{"formula": "rhombohedral tetraaluminium tricarbide", "case": "start: r²SCAN", "xc": "G0W0@r2SCAN", "smallest vertical quasi-particle gap at the G₀W₀ level with an r²SCAN reference [eV]": 3.11, "r2SCAN-based G0W0 direct–fundamental gap difference [eV]": 0.71}